{"formula": "Pd-Au-Sn compound Pd4AuSn", "sg": "C2/m, No. 12", "case": "(110) face, film 3.6 angstroms in thickness", "xc": "PBEsol", "calculated band gap [eV]": 0.0}
{"formula": "AlGaS2Se", "sg": "Cm, No. 8", "case": "Pb_{Al} defect, substituted fraction x = 1/6", "xc": "r2SCAN", "substitution energy [eV]": 2.9}
{"formula": "Mg-Hf-Pd compound MgHf3Pd12", "sg": "P4/mmm, No. 123", "xc": "r2SCAN", "lattice constant a [Å]": 3.973, "lattice constant c [Å]": 15.87}
{"formula": "(100)-oriented Mg3SSe2 surface", "sg": "Immm, No. 71", "case": "film 7.6 angstroms in thickness", "xc": "PBEsol", "ionization energy [eV]": 5.2}
{"formula": "(11-20)-oriented Y3PSe2 surface", "sg": "P-3m1, No. 164", "case": "film 8.0 angstroms in thickness", "xc": "HSE06", "calculated band gap [eV]": 0.0}
{"formula": "Cd2SSe", "sg": "R3m, No. 160", "xc": "r²SCAN+rVV10", "calculated widest gap near the Fermi level [eV]": 1.022, "calculated gap between filled and empty levels [eV]": 1.022}
{"formula": "face-centered cubic rhodium", "case": "Mn_{Rh} defect, substituted fraction x = 1/27", "xc": "r2SCAN", "substitution energy [eV]": -0.9}
{"formula": "Ba2SbSnP", "sg": "P21/m", "case": "(010) surface, 9.2 Å film", "xc": "HSE06", "calculated band gap [eV]": 1.3}
{"formula": "In2GeTe", "sg": "I-42d", "xc": "HSE06", "lattice constant a [Å]": 6.397, "lattice constant c [Å]": 12.83, "density [g/cm³]": 5.440, "mean distance to the nearest neighbour [Å]": 2.702, "shortest distance between two atoms [Å]": 2.623}
{"formula": "(010)-oriented AlGa3BAs5 surface", "sg": "Cm, No. 8", "case": "film 3.9 angstroms in thickness", "xc": "WC", "remark": "doubtful: it includes the strain energy of another functional's geometry", "surface energy [J/m2]": 0.6}
{"formula": "Sr-Au-Ga compound Sr2Au3Ga6", "sg": "P31m, No. 157", "xc": "HSE06", "density of states within about 0.4 eV of the Fermi level [states/eV per atom]": 0.353}
{"formula": "Mg-Hf-Ni-Cu compound MgHfNiCu", "sg": "F-43m, No. 216", "case": "(110) face, film 4.4 angstroms in thickness", "xc": "r2SCAN", "surface energy [J/m2]": 1.6}